Calculated properties

Within HSE06 ΔSCF on r²SCAN geometries, amorphous InGaZnO₄ cooled from the melt at 3 K/ps (defect-free) (remark: such values missed their lab check; a learned potential made the glass) is found to have a change in the mean binding-energy difference O 1s less Ga 2p (relative to crystalline β-Ga2O3, mean over 8 quenched samples) of -0.25 eV, a change in the mean binding-energy difference O 1s less Ga 2p (relative to crystalline β-Ga2O3, lowest of 8 quenched samples) of -0.29 eV, a change in the mean binding-energy difference O 1s less Ga 2p (relative to crystalline β-Ga2O3, highest of 8 quenched samples) of -0.18 eV, a scatter (1σ) of the change in the mean binding-energy difference O 1s less Ga 2p (over 8 quenched samples) of 0.04 eV, a change in the mean binding-energy difference O 1s less In 3d (relative to crystalline In2O3, mean over 8 quenched samples) of 0.11 eV and a change in the mean binding-energy difference O 1s less In 3d (relative to crystalline In2O3, lowest of 8 quenched samples) of -0.03 eV.